compound	symmetry	theory	theoretical energy band gap [eV]
Sc2TaC3	#71	r2SCAN	0.00